amorphous LaAlO3, reaction La-O + CH3OH → La-OCH3 + H-O of one molecule with one La-O bond, at one 2.79 Å bond picked for a low transition state, with the attacked La bonded to 6 O, and the leaving O to 4 La at angles of 87°, 127° and 130° to the bond, in the product
functional: r²SCAN+rVV10
remark: a learned potential made the glass; other bonds change too; the molecule falls apart with no barrier; the attacked bond doesn't fully break
interatomic distance from the attacked La center to the leaving-group O: 3.09 angstrom
La···O separation of the attacked centre and the guest molecule's O: 2.65 angstrom
d(O_molecule–H_transferred): 1.71 angstrom
separation between the departing oxygen and the hydrogen being transferred: 0.98 angstrom